Calculated properties

crystal, symmetry, case, theory, result
La3GaO6, Cmc21, (221) surface, r2SCAN, γ_surf 1.0 J m⁻²
orthorhombic Bi3IrO7, Cmcm, -, r2SCAN, width of the photon-energy interval showing hyperbolic behaviour 0.00 eV; chroma C* 12; color coordinate L* 48; CIELAB red–green component -4; yellowness (b*) -12; plasma energy (minimum over polarisation directions) 2.03 eV
PdSiSe3, C2/m, -, HSE06, calculated E_gap 1.8 eV
trigonal Mo5Ru, P-3m1, (11-22) face, r²SCAN+rVV10, work function Φ 4.0 eV